First-principles data

monoclinic HfO2 [#14], point defect Se_O, O site type: 3 × Hf at mean 2.08 Å, spin polarization 0 μB at q = +4 and 1 μB at q = +3, metastable minimum used for q = +4 by r2SCAN (remark: it has rearranged away from the named sites; one charge is never the lowest (negative U)) → mass-weighted structural difference ΔQ = (Σ m_i ΔR_i²)^½ between charge states +4 and +3 4.57 amu^½ Å, maximum atomic displacement between charge states +4 and +3 0.47 angstrom